r2SCAN+rVV10 run on LiF(100), ligand transfer F* + TiBr4 → Br* + TiFBr3, which hands Br to a top Li atom (originally bonded to 5 F), 1.18 nm² cell (remark: the saddle covers only part of the step) finished: q_Bader(Li, reacting atom) at the TS = 0.91 e, q_Bader(F, reacting atom) at the TS = -0.91 e, q_Bader(Ti, reacting atom) at the TS = 1.90 e, q_Bader(Br, reacting atom) at the TS = -0.48 e